First-principles data

Task: estimate the hybrid DFT (HSE06) result for a neutral Cu vacancy (site 1 of 4) in Mo3Cu4Al4 (Cm) (33-atom cell, from the pure elements) (remark: doubtful: it includes the strain energy of another functional's geometry).
Answer: ΔEf 1.6 eV

Q: What does hybrid DFT (HSE06) give for the V_Si (q = 0) defect (site 1 of 3) in Ca2RhPt3Si4 (P-4m2) (vs. pure elements, 40 atoms/cell) (remark: doubtful: it includes the strain energy of another functional's geometry)?
A: The ΔEf is 1.3 eV.

Task: estimate the optB88-vdW result for the V_Hf (q = 0) defect in HfTiSi (P31m) (vs. pure elements, 27 atoms/cell) (remark: doubtful: it includes the strain energy of another functional's geometry).
Answer: ΔEf 4.3 eV

Q: What does DFT (r2SCAN) give for the V_S (q = 0) defect in Cs4SSe (R-3m) (vs. pure elements, 24 atoms/cell)?
A: The ΔEf is 4.2 eV.

Q: What does r²SCAN-L give for the Sb_Ir (q = 0) defect in LaIrSbO (P4/nmm) (vs. pure elements, 32 atoms/cell) (remark: doubtful: it includes the strain energy of another functional's geometry)?
A: The ΔEf is 2.3 eV.

Task: estimate the r²SCAN+D3(BJ) result for a neutral Ta vacancy (6-fold site) in MgTiTa2O8 (C2) (24-atom cell, from the pure elements) (remark: doubtful: it includes the strain energy of another functional's geometry).
Answer: ΔEf 17.1 eV

Q: What does PET-OMat-S (machine-learned potential) give for the V_Pb (q = 0) defect (site 3 of 3) in Pb3SnS4 (P21/m) (vs. pure elements, 32 atoms/cell)?
A: The ΔEf is 1.3 eV.

Q: What does hybrid DFT (HSE06) give for the H_i (q = 0) defect in Mo12Ir2PtAl (Pmm2) (vs. pure elements, 32 atoms/cell) (remark: doubtful: it includes the strain energy of another functional's geometry)?
A: The ΔEf is 0.3 eV.

Task: estimate the vdW-DF-C09 result for the Ti_i (q = 0) defect in Ti5Co3 (P63/mcm) (32-atom supercell, Co-rich conditions) (remark: doubtful: it includes the strain energy of another functional's geometry).
Answer: ΔEf 1.7 eV

Task: estimate the r²SCAN+SOC result for the V_Zr (q = 0) defect in ZrIr2Cu (P4/mmm) (vs. pure elements, 32 atoms/cell).
Answer: ΔEf 5.2 eV

Task: estimate the DFT (r2SCAN) result for a neutral H interstitial in Ti3Ga (Pm-3n) (32-atom cell, Ga-rich).
Answer: ΔEf -0.5 eV

Q: What does DFT (PBEsol) give for a neutral O vacancy in NaTlO2 (P63/mmc) (32-atom cell, from the pure elements)?
A: The ΔEf is 2.4 eV.

Q: What does hybrid DFT (HSE06) give for a neutral In-on-Al antisite in In2GaAl3As6 (P31m) (36-atom cell, from the pure elements) (remark: doubtful: it includes the strain energy of another functional's geometry)?
A: The ΔEf is 0.5 eV.

Task: estimate the DFT (PBEsol) result for the V_Tl (q = 0) defect in CaTl3 (Pm-3m) (32-atom supercell, Ca-rich conditions) (remark: doubtful).
Answer: ΔEf 0.4 eV

Task: estimate the DFT (r2SCAN) result for a neutral C vacancy (site 1 of 6) in Ta3NbV2C6 (P3m1) (48-atom cell, from the pure elements).
Answer: ΔEf 0.6 eV

Q: What does DFT (r2SCAN) give for the V_Al (q = 0) defect (site 4 of 4) in Ca3LaAl8 (R3m) (vs. pure elements, 48 atoms/cell)?
A: The ΔEf is 1.5 eV.